Al2CsSbTe2 (space group P-4m2, No. 115) was studied in r²SCAN+rVV10, where its G equals 20 GPa and its E equals 50 GPa.
In31AuP31I (space group R3m, No. 160) was studied in r²SCAN+rVV10, where its G equals 32 GPa and its E equals 82 GPa.
Pt8Hf (space group I4/mmm, No. 139) was studied in r2SCAN, where its G equals 87 GPa and its E equals 234 GPa.
Sc3GeTe (space group P4/nmm, No. 129) was studied in r2SCAN, where its G equals 48 GPa and its E equals 119 GPa.
ordered ZrSe0.75S1.25 (space group R3m, No. 160) was studied in r²SCAN+rVV10, where its G equals 29 GPa and its E equals 72 GPa.
TiNaRbGeO5 (space group Cmme, No. 67) was studied in r2SCAN, where its G equals 35 GPa and its E equals 93 GPa.
Ge3Se5 (space group Pmmn, No. 59) was studied in r2SCAN, where its G equals 14 GPa and its E equals 36 GPa.
Within LDA, Sc8MgSiS10 (space group P-1, No. 2) is found to have a G of 56 GPa and an E of 136 GPa.
Within r²SCAN+rVV10, Re2AuZn2SbO14 (space group P-31c, No. 163) is found to have a G of 32 GPa and an E of 80 GPa.
Within r2SCAN, Ta4GeC3 (space group P63/mmc) is found to have a G of 135 GPa and an E of 346 GPa.
Within r2SCAN, FeBi3Sr2O12 (space group C2/m, No. 12) is found to have a G of 39 GPa and an E of 101 GPa.
Gd16Ti15O48B (space group P1, No. 1) was studied in r²SCAN+U, where its G equals 73 GPa and its E equals 192 GPa.
Within r2SCAN, rubidium peroxide (space group Immm, No. 71) is found to have a G of 11 GPa and an E of 29 GPa.
Within r²SCAN+rVV10, AlCa3LiAs2S2 (space group P2_1/c, No. 14) is found to have a G of 44 GPa and an E of 105 GPa.
Co5Ge2Bi (space group P63/mmc) was studied in r²SCAN+rVV10, where its G equals 30 GPa and its E equals 81 GPa.
Within r2SCAN, AlZr2N MAX phase is found to have a G of 104 GPa and an E of 254 GPa.